Simulation summary

| Crystal | Symmetry | Theory | Remark | Formation energy [eV per atom] |
|---|---|---|---|---|
| CaMgRb2I6 | Pm, no. 6 | rVV10 | - | -1.71 |
| Zn3S2Se | R3m | r2SCAN meta-GGA | - | -0.94 |
| BaCaSnF8 | Cm, no. 8 | DFT (PBEsol) | - | -3.28 |
| YIn6GaN8 | P3m1 | PET-OMAD-S (machine-learned potential) | - | -0.25 |
| CuPbAsO4 | P-1, no. 2 | HSE06 hybrid DFT | doubtful: it includes the strain energy of another functional's geometry | -1.16 |
| CdHgO2 | I-42d, no. 122 | r2SCAN meta-GGA | - | -0.69 |
| Pb4S3Te | C2/m | HSE06 hybrid DFT | - | -0.52 |
| Co2Zn2Ge | P-3m1, no. 164 | rMS-RPBEl | - | -0.06 |
| Ba2EuCaMg2 | I4/mmm, no. 139 | HSE06 hybrid DFT | not the ground state | -0.04 |
| Ag8InSn3 | Imm2, no. 44 | r2SCAN meta-GGA | - | 0.04 |
| BaPdTe | F-43m, no. 216 | DFT (PBEsol) | - | -0.98 |
| BaAgSi | P63/mmc | HSE06 hybrid DFT | - | -0.27 |